{"formula": "Ge1 Pb1", "sg": "No. 186", "xc": "DFT-LDA", "calculated bandgap energy [eV]": 0.00}
{"formula": "Be3 Mg2 S1 Te4", "sg": "No. 160", "xc": "HSE06 hybrid DFT", "calculated bandgap energy [eV]": 2.12}